## CrSBr, sheet, +2.4% uniaxial strain in its plane, at right angles to a shortest lattice vector, other dimensions held
DFT-PBE results
VBM depth below vacuum: 5.96 eV

## HgCd5Se5Te (Cm)
DFT-PBEsol results
cell volume per atom: 29.3 Å^3/atom

## Co₂Ni₂Cu (R3m, no. 160), +1.5% equibiaxial strain in (0001), other strain components zero
DFT (LDA) results
magnetic moment: 0.87 μB/atom

## PbSi₂CGe₂ (Cm, no. 8), at the lattice parameters of SnSi₂CGe₂
DFT-r2SCAN results
average nearest-neighbor distance ⟨d_NN⟩: 2.138 Å
mean radius of the first coordination shell around the lead site: 2.352 Å

## Ba₄BiSb (I4mm, no. 107)
DFT-PBE results
cell volume per atom: 45.4 Å^3/atom

## Ru7Co (Pmmm), +1.6% biaxial strain in the (001) plane
DFT-PBE results
d_max from Co to its first coordination shell: 2.726 Å
strain along the (001) plane normal: -0.851 %

## Bi₂TiAlO₆ (Amm2, no. 38), +1% [010] uniaxial strain
SevenNet-0 (machine-learned potential) results
cell volume per atom: 12.4 Å^3/atom

## GeSi₅ (Imm2, no. 44)
PET-OMat-S (machine-learned potential) results
lowest zone-centre optic mode frequency (negative when imaginary): 122.1 cm⁻¹